{"compound": "LaRh2CoGa4", "space_group": "R-3m", "system": "(11-20) surface, 6.2 Å film", "method": "PBEsol", "work function [eV]": 4.14}